* Cu(111) (clean surface), surface Cu atom (bonded to 9 Cu, and to Ru of the adsorbate; level with the adsorbate-free surface's top heavy atom) beside the adsorbed product of the step RuO4 → RuO3* + O*, coverage = 1.14/nm2: r2SCAN on r2SCAN+rVV10 geometries (remark: the product may have lower forms) ground-state QTAIM charge of Cu -0.02 e, atoms-in-molecules (AIM) charge on Cu with the core vacancy present and its charge counted 0.48 e